r2SCAN predicts that La2Al2GeS8 [Cmc21] has a mean atoms-in-molecules (AIM) charge on La of 2.01 e, a mean atoms-in-molecules (AIM) charge on Al of 2.35 e, a mean atoms-in-molecules (AIM) charge on Ge of 1.45 e and a mean atoms-in-molecules (AIM) charge on S of -1.27 e. r2SCAN gives Sr2PdPt4Sb3 [P-4m2] a mean atoms-in-molecules (AIM) charge on Sr of 1.46 e, a mean atoms-in-molecules (AIM) charge on Pd of -0.24 e, a mean atoms-in-molecules (AIM) charge on Pt of -0.95 e and a mean atoms-in-molecules (AIM) charge on Sb of 0.38 e. r2SCAN gives Sc$_3$IrC$_4$ [Immm] a mean atoms-in-molecules (AIM) charge on Sc of 1.69 e, a mean atoms-in-molecules (AIM) charge on Ir of -0.28 e and a mean atoms-in-molecules (AIM) charge on C of -1.20 e. r2SCAN predicts that CaTiTaIr$_2$ [I$\bar{4}$m2] has a mean atoms-in-molecules (AIM) charge on Ca of 1.42 e, a mean atoms-in-molecules (AIM) charge on Ti of 1.42 e, a mean atoms-in-molecules (AIM) charge on Ta of 1.20 e and a mean atoms-in-molecules (AIM) charge on Ir of -2.02 e. r²SCAN+rVV10 predicts that CaEu$_2$I$_6$ [P$\bar{3}$1m] has a mean atoms-in-molecules (AIM) charge on Ca of 1.54 e, a mean atoms-in-molecules (AIM) charge on Eu of 1.47 e and a mean atoms-in-molecules (AIM) charge on I of -0.75 e. r2SCAN gives ZrAuGa [P-6m2] a mean atoms-in-molecules (AIM) charge on Zr of 1.66 e, a mean atoms-in-molecules (AIM) charge on Au of -1.49 e and a mean atoms-in-molecules (AIM) charge on Ga of -0.17 e. r2SCAN gives LiSH [Ama2] a mean atoms-in-molecules (AIM) charge on Li of 0.89 e, a mean atoms-in-molecules (AIM) charge on H of -0.04 e and a mean atoms-in-molecules (AIM) charge on S of -0.85 e. r2SCAN predicts that CrAgAu$_6$ [P4/mmm] has a mean atoms-in-molecules (AIM) charge on Cr of 1.02 e, a mean atoms-in-molecules (AIM) charge on Ag of 0.28 e and a mean atoms-in-molecules (AIM) charge on Au of -0.22 e. r2SCAN predicts that CaRuVO6 [P-31c] has a mean atoms-in-molecules (AIM) charge on Ca of 1.68 e, a mean atoms-in-molecules (AIM) charge on Ru of 2.16 e, a mean atoms-in-molecules (AIM) charge on V of 2.37 e and a mean atoms-in-molecules (AIM) charge on O of -1.03 e. r2SCAN predicts that Hf$_2$Ir$_5$Ga [Pbam] has a mean atoms-in-molecules (AIM) charge on Hf of 1.89 e, a mean atoms-in-molecules (AIM) charge on Ir of -0.86 e and a mean atoms-in-molecules (AIM) charge on Ga of 0.54 e. r2SCAN gives GdPdZn [P$\bar{6}$2m] a mean atoms-in-molecules (AIM) charge on Gd of 1.51 e, a mean atoms-in-molecules (AIM) charge on Pd of -1.32 e and a mean atoms-in-molecules (AIM) charge on Zn of -0.18 e. r²SCAN+rVV10 predicts that K$_4$InI$_5$ [R$\bar{3}$m] has a mean atoms-in-molecules (AIM) charge on K of 0.83 e, a mean atoms-in-molecules (AIM) charge on In of 0.64 e and a mean atoms-in-molecules (AIM) charge on I of -0.79 e.